Computed values

When tetragonal BeAg₂TiSe₄ in No. 82 (at 1 GPa) is calculated with r2SCAN meta-GGA, the static dielectric constant ε_0 is 12.